Calculated properties

Pd4Cu3In2 (C2/m, no. 12) | DFT (PBEsol) | DOS near E_F (about ±0.2 eV) 0.372 states/eV per atom
NiAs-type AlP (P63/mmc), (10-10) surface, 12.4 Å film | MGGAC | DOS near E_F (about ±0.2 eV) 0.057 states/eV per atom
SrPd2Sb (Pnma), (100) surface, 11.6 Å film | HSE06 hybrid DFT | DOS near E_F (about ±0.2 eV) 0.447 states/eV per atom
NbAu (Cmme, no. 67), (100) surface, 3.6 Å film | DFT (PBEsol) | DOS near E_F (about ±0.2 eV) 0.797 states/eV per atom
YAgCu (I4mm, no. 107), (110) surface, 10.0 Å film | OFR2 | DOS near E_F (about ±0.2 eV) 0.538 states/eV per atom
Sc2FePt (P4/mmm, no. 123), (110) surface, 6.7 Å film | DFT (PBEsol) | DOS near E_F (about ±0.2 eV) 1.316 states/eV per atom | spin polarisation near the Fermi level -47.87 % | largest single-site spin moment (m_max) 1.865 Bohr magnetons
VPd7 (I4/mmm), (100) surface, 7.7 Å film | DFT (PBEsol) | DOS near E_F (about ±0.2 eV) 0.931 states/eV per atom
LaYAgZn (F-43m, no. 216) | DFT-LDA | DOS near E_F (about ±0.2 eV) 1.127 states/eV per atom | mean Fermi speed 2.899 10⁵ m/s
NiSn (P6/mmm, no. 191), (10-11) surface, 5.2 Å film | DFT (PBEsol) | DOS near E_F (about ±0.2 eV) 0.561 states/eV per atom
Mg3PdIn, slab model of the (001) surface, about 9 Å thick (on the ordered crystal's own axes) | WC (remark: doubtful) | DOS near E_F (about ±0.2 eV) 0.578 states/eV per atom
Ti2Se (C2/m, no. 12), (001) surface, 9.1 Å film | DFT (PBEsol) | DOS near E_F (about ±0.2 eV) 0.897 states/eV per atom
Ba3Pb5 (Cmcm, no. 63), (100) surface, 11.1 Å film | DFT (PBEsol) | DOS near E_F (about ±0.2 eV) 0.649 states/eV per atom
CaNiPN, slab model of the (100) surface, about 7 Å thick (on the ordered crystal's own axes), with Ba for the outermost Ca | r2SCAN meta-GGA | DOS near E_F (about ±0.2 eV) 0.375 states/eV per atom
YAu3Ga2 (C2/m, no. 12), (110) surface, 8.5 Å film | r2SCAN+SOC | DOS near E_F (about ±0.2 eV) 0.431 states/eV per atom
MnTa2S6 (C2/m, no. 12) | rVV10 | DOS near E_F (about ±0.2 eV) 0.266 states/eV per atom | spin polarisation near the Fermi level -66.25 % | polycrystalline shear modulus in the Voigt-Reuss-Hill approximation 20.97 GPa | modulus of elasticity (Hill average) 54.29 GPa | largest single-site spin moment (m_max) 1.444 Bohr magnetons | Hill-averaged Poisson ratio 0.295
Be2Ru (P63/mmc, no. 194), (10-10) surface, 11.2 Å film | r2SCAN+SOC | DOS near E_F (about ±0.2 eV) 0.654 states/eV per atom
CaMgAu2 (R-3m, no. 166), (11-20) surface, 4.7 Å film | HSEsol | DOS near E_F (about ±0.2 eV) 0.376 states/eV per atom
Ti6Ta2Mo (P-3, no. 147), (11-20) surface, 15.7 Å film | HSE06 hybrid DFT | DOS near E_F (about ±0.2 eV) 0.654 states/eV per atom
ordered Hf0.8Zr0.2Co (P4/mmm, no. 123), (110) surface, 8.8 Å film | r2SCAN meta-GGA | DOS near E_F (about ±0.2 eV) 0.628 states/eV per atom | spin polarisation near the Fermi level 5.12 % | largest single-site spin moment (m_max) 1.402 Bohr magnetons
Ru2AlP (Cmcm, no. 63), (100) surface, 4.6 Å film | r2SCAN meta-GGA | DOS near E_F (about ±0.2 eV) 0.697 states/eV per atom
ordered PdTe0.5SeS0.5 (P21, no. 4), (100) surface, 12.2 Å film | r2SCAN meta-GGA | DOS near E_F (about ±0.2 eV) 0.339 states/eV per atom
V2MoGe6 (C222, no. 21), (001) surface, 6.6 Å film | DFT (PBEsol) | DOS near E_F (about ±0.2 eV) 0.851 states/eV per atom | spin polarisation near the Fermi level 4.28 % | largest single-site spin moment (m_max) 1.296 Bohr magnetons
RhCo (P-3m1, no. 164), (10-10) surface, 4.5 Å film | r2SCAN meta-GGA (remark: doubtful: this method may have relaxed the cell to another structure than the given one) | DOS near E_F (about ±0.2 eV) 1.027 states/eV per atom | spin polarisation near the Fermi level -37.75 % | largest single-site spin moment (m_max) 2.127 Bohr magnetons
Nb2Pd (Fmmm, no. 69), (100) surface, 7.2 Å film | mBEEF | DOS near E_F (about ±0.2 eV) 0.942 states/eV per atom
Nb6Mo5Ru (Immm), (001) surface, 20.3 Å film | r2SCAN meta-GGA | DOS near E_F (about ±0.2 eV) 0.665 states/eV per atom
IrCo (P-3m1, no. 164), (10-10) surface, 4.6 Å film | HSE06 hybrid DFT | DOS near E_F (about ±0.2 eV) 0.562 states/eV per atom | spin polarisation near the Fermi level 3.08 % | largest single-site spin moment (m_max) 2.243 Bohr magnetons
EuPtGe3 (I4mm, no. 107) | optPBE-vdW (remark: doubtful) | DOS near E_F (about ±0.2 eV) 0.627 states/eV per atom | spin polarisation near the Fermi level 45.43 %
LaInO (P4/nmm), (100) surface, 4.0 Å film | r2SCAN+D4 (remark: doubtful) | DOS near E_F (about ±0.2 eV) 0.526 states/eV per atom
AlSnS2 (R-3m, no. 166) | DFT (PBEsol) | DOS near E_F (about ±0.2 eV) 0.177 states/eV per atom | mean Fermi speed 8.679 10⁵ m/s | polycrystalline shear modulus in the Voigt-Reuss-Hill approximation 26.97 GPa | modulus of elasticity (Hill average) 71.66 GPa | C11 124.2 GPa | C12 42.32 GPa
V4Rh (C2/m) | DFT-LDA | DOS near E_F (about ±0.2 eV) 0.861 states/eV per atom
FeAu4, slab model of the (101) surface, about 8 Å thick ({551} on the underlying cubic axes), with Hg for the outermost Au | DFT (PBEsol) | DOS near E_F (about ±0.2 eV) 0.696 states/eV per atom | spin polarisation near the Fermi level -51.73 % | largest single-site spin moment (m_max) 2.959 Bohr magnetons
WPd12 (Im-3, no. 204), (001) surface, 11.0 Å film | DFT (PBEsol) | DOS near E_F (about ±0.2 eV) 1.120 states/eV per atom